First-principles data

Formula & Symmetry & Case & Theory & Remark & Result \\
\hline
bare Co(0001) & - & reaction [C4H7O]* + HfCl4 → Cl* + [C4H7O]HfCl3* at a full inhibitor layer of butanal (bound by butanal → C4H7O* + ½ H2; 6.1 per nm²), 1.47 nm² cell & optB88-vdW//r²SCAN+rVV10 & not checked against measurements & reaction energy with the products still adsorbed, referenced to the separated reactants 1.85 eV \\
octamethylcyclotetrasiloxane adsorbed on hydroxylated α-Al2O3(0001), with 15.3 bridging OH per nm² & - & coverage 0.73 × 10¹⁴ cm⁻², molecular state & RPBE-D3//r²SCAN+rVV10 & not checked against measurements & adsorption energy, negative when adsorption is favourable -1.18 eV \\
β-Ga2O3 & C2/m & As on O's site, on the O site with 3 Ga neighbours at a mean 1.91 Å, net spin 1 μB at charge +2 and 0 μB at charge +1, in a metastable form at charge +1 & DD-r²SCAN & one charge is never the lowest (negative U); such values missed their lab check & Franck–Condon energy EFC in final charge state +2, from the ground-state geometry of initial charge state +1 1.16 eV; Huang–Rhys factor S for relaxation in charge state +2 from the geometry of charge state +1 35; ħΩ (charge +2, +2/+1 configuration coordinate) 27 meV; Franck–Condon energy EFC in final charge state +1, from the ground-state geometry of initial charge state +2 1.18 eV; Huang–Rhys factor S for relaxation in charge state +1 from the geometry of charge state +2 35; ħΩ (charge +1, +2/+1 configuration coordinate) 28 meV \\
CH₃C(CH₂)(CH₃)N* → CH₃C(CH₂)CH₃* + N* on the Si-terminated tetragonal MoSi₂(112) surface & - & - & harmonic transition-state theory on optB88-vdW//rev-vdW-DF2 & the same calculation in rev-vdW-DF2 missed its lab check on barriers; the surface itself rearranges & log₁₀ of the forward rate constant kf (s⁻¹) at 200 °C 6.6; log₁₀ of the forward rate constant kf (s⁻¹) at 300 °C 7.9; log₁₀ of the forward rate constant kf (s⁻¹) at 400 °C 8.8; log10 of the site-normalized backward rate constant in s⁻¹ at unit coverages, 300 °C 8.3 \\
second transition state in the aqueous cleavage of the Si-Si bond of Si(OH)3-SiH3 (a cluster model of silicon) by F⁻ & - & 3 further explicit waters, etchant at 1 mol/L, associative path; at this point: Si-Si breaks & B3LYP-D4/C-PCM & - & Si–Si(leaving group) distance 3.102 Å; absolute value of the imaginary frequency 136 cm-1 \\
the reaction H2* + I* → HI* + H* on Cu(111) & - & - & harmonic transition-state theory on RPBE//rev-vdW-DF2 & probably too high; only an estimate, as no saddle converged & log10 of the forward rate coefficient in s⁻¹ per surface site at 200 °C, for unit coverages of the reactants -2.7; log10 of the forward rate coefficient in s⁻¹ per surface site at 300 °C, for unit coverages of the reactants -0.5; log10 of the forward rate coefficient in s⁻¹ per surface site at 400 °C, for unit coverages of the reactants 1.1; log10 of the site-normalized backward rate constant in s⁻¹ at unit coverages, 300 °C 12.8 \\
neutral B atom interacting with a neutral Xe atom in vacuum & - & lowest electronic state obtained, classical binary collision, repulsive part of the potential only, energy in the centre-of-mass frame & scalar-relativistic CCSD(T) & not checked against measurements & cross section for momentum transfer at an energy of 100 eV 3.12 Å² \\
complex of ZnHCl with AlH₂Cl formed when ZnCl₂ and AlH₃ exchange ligands in the gas phase & - & 2S+1 = 1 & PW6B95-D3(BJ)//ωB97X-D3(BJ) & not checked against measurements & H(298 K) − ΣH(free reactants, 298 K) -165.8 kJ/mol \\
neutral Be atom interacting with a neutral Cl atom in vacuum & - & ΔE = E_pair − ΣE_atom, lowest electronic state identified & scalar-relativistic ωB97M-V & not checked against measurements & interaction energy at a separation of 1.3 Å 1.555 eV; interaction energy at a separation of 1.4 Å -1.067 eV; interaction energy at a separation of 1.5 Å -2.628 eV \\
the aqueous equilibrium [Ga(H2O)6]³⁺ + CH4N2O ⇌ [Ga(CH4N2O)(H2O)5]³⁺ + H2O & - & ligand, in any protonation state: urea & ωB97M-V/SMD//B3LYP-D4 with no outer waters & this method missed its lab check; the method's mean absolute error on like measurements is 8.1 log units & decadic logarithm of the complexation constant at 25 °C 2.9; standard free energy of reaction (ΔG°_r, 25 °C) -16.6 kJ/mol \\
dissociation of adsorbed CH₃CCH₂N(CH₃)CH₃ into adsorbed CH₃CCHN(CH₃)CH₃ and H on the Al/Ni-terminated NiAl(110) surface & - & - & rev-vdW-DF2 & not checked against measurements & ΔE_rxn (species adsorbed separately) -0.17 eV \\
rutile-phase TiO₂ & - & (001) thin film with 25% of the strain needed to lattice-match RuO₂, P42/mnm structure, referred to ideal rutile axes a ≤ b & DFT-LDA & the same calculation in PBEsol on the r2SCAN+rVV10 structure missed its lab check & ε∞,aa 7.51; ε∞ (E ∥ b) 7.51; optical dielectric constant along the c axis 8.82 \\
Os₂Al₃ & I4/mmm & Al vacancy & r²SCAN & not checked against measurements; uses lower magnetic states in which it wasn't relaxed & saddle-point volume minus initial-state volume for a basal-plane jump 0.1 Å3; Vineyard prefactor of the jump rate, basal-plane hop 11 THz; modulus of the saddle-point imaginary phonon frequency for migration perpendicular to the c axis 4.8 THz \\
a-InGaZnO (In:Ga:Zn = 5:1:6) & - & O atom (bonded to 2 In and 2 Zn at 1.94 to 2.16 Å), sample 2, generated by quenching, no defect introduced & r²SCAN & such values missed their lab check; a learned potential made the glass & C_Q (e²qQ/h) of ¹⁷O -1.55 MHz; ηQ 0.88 \\
gas-phase reaction SBr → S + Br & - & - & ωB97M-V//PBE0-D3(BJ) & not checked against measurements & BDE at 298 K 241.3 kJ/mol; ΔG_rxn at 298 K and 1 bar 212 kJ/mol; ΔG_rxn at 500 K and 1 bar 192 kJ/mol; ΔG_rxn at 700 K and 1 bar 172 kJ/mol \\
amorphous Ta2O5 with 4.7 OH per nm² & - & reaction MoCl5 → MoCl4* + Cl* at a full inhibitor layer of ethanol (bound by EtOH + OH* → C2H5O* + H2O; 4.7 per nm²), 1.27 nm² cell, gas at 10 Pa & transition-state theory on rev-vdW-DF2//r²SCAN+rVV10 & not checked against measurements; an unconfirmed saddle; one patch of a glass that a learned potential made; the slab has a lower form; with estimated vibrations & log k (base 10, k in s⁻¹) for the surface reaction from the adsorbed state at 400 °C 8.8 \\
neutral Ga atom interacting with a neutral Mo atom in vacuum & - & lowest electronic state found, interaction energy divided by the bare nuclear Coulomb repulsion & scalar-relativistic r²SCAN & not checked against measurements & V(r)/[Z₁Z₂e²/(4πε₀r)] at a separation of 0.7 Å 0.0224; V(r)/[Z₁Z₂e²/(4πε₀r)] at a separation of 0.8 Å 0.0152; V(r)/[Z₁Z₂e²/(4πε₀r)] at a separation of 0.9 Å 0.0107; V(r)/[Z₁Z₂e²/(4πε₀r)] at a separation of 1 Å 0.00760; V(r)/[Z₁Z₂e²/(4πε₀r)] at a separation of 1.1 Å 0.00540; V(r)/[Z₁Z₂e²/(4πε₀r)] at a separation of 1.2 Å 0.00383 \\
m-ZrO₂ (1̄01) slab in vacuum (P21/c, 8 cation layers) & - & clean film held at -1.5% biaxial lattice strain & r²SCAN+rVV10 & not checked against measurements & xx component of the bulk stress tensor at equal strain (x along the 5.16 Å in-plane cell vector, positive for tension) -4.70 GPa; in-plane normal stress of the equally strained bulk transverse to the 5.16 Å lattice vector (positive in tension) -5.37 GPa; magnitude of the in-plane shear stress along the 5.16 Å cell edge in the bulk crystal at the same strain 0.03 GPa; surface stress f along the 5.16 Å cell axis (f > 0 for tension) 1.71 N/m; surface stress component perpendicular to the 5.16 Å axis (positive in tension) 5.42 N/m; surface shear stress magnitude along the 5.16 Å cell vector 0.01 N/m \\
diamond cubic Si & Fd-3m & S on Si's site, charge +1, spin 1/2, about C3v symmetry, nucleus: Si with 4 Si at 2.35 to 2.37 Å, 3.77 Å from the atom with the most spin, mean of 6 alike & PBEsol on HSE06 geometries & the isotropic part lacks core polarization & ²⁹Si isotropic hyperfine coupling constant -9.65 MHz; ²⁹Si anisotropic hyperfine parameter b (with A∥ = a + 2b) -0.57 MHz \\
adsorbed cyclo-CH(O)CHCHCHCHCH on the (111) surface of molybdenum & - & - & rev-vdW-DF2 & - & shortest interfacial O–Mo bond, adsorbate O to surface Mo 2.12 Å; shortest interfacial C–Mo bond, adsorbate C to surface Mo 2.18 Å; intra-adsorbate O–C bond length 1.46 Å; d_max(C-C) within the adsorbate 1.54 Å \\
gas-phase reaction AsH2(CF3) → AsH + CHF3 & - & - & ωB97M-V//PBE0-D3(BJ) & not checked against measurements; the products need a change of spin & Δ‡H at 298 K (one step) 248.4 kJ/mol; GTS − G_reactants at 298 K and 1 bar, single step 247 kJ/mol; GTS − G_reactants at 500 K and 1 bar, single step 246 kJ/mol; GTS − G_reactants at 700 K and 1 bar, single step 246 kJ/mol \\
Ru(OH) adsorbed on Ru/Si-terminated CsCl-type RuSi(110) & - & - & RPBE//rev-vdW-DF2 & the same calculation in rev-vdW-DF2 missed its lab check & formation energy with Ru(s), H₂O(g) and H₂(g) as reference states 1.11 eV \\
oxidative addition Co(CO)₂(NO)(g) + CH₃OH(g) → CoH(CH₃O)(CO)₂(NO)(g) & - & - & r²SCAN-D4//ωB97X-D3(BJ) & the same calculation in ωB97M-V missed its lab check on transition metals' reaction enthalpies; spin-contaminated; a species has a lower, rearranged form; the path may end in a higher isomer of the product & ΔH of reaction at 298 K 71.7 kJ/mol \\
BaHg & Pm3̄m & - & RPBE + Boltzmann transport with electron-phonon scattering & the same calculation in r2SCAN missed its lab check on Hall coefficients for a constant mean free path & 295 K ordinary Hall coeff. (low field, − for electrons, + for holes) 1.42 ×10⁻¹⁰ m³/C; 295 K carrier Hall mobility (phonon scattering only) 5.5 cm²/(V s) \\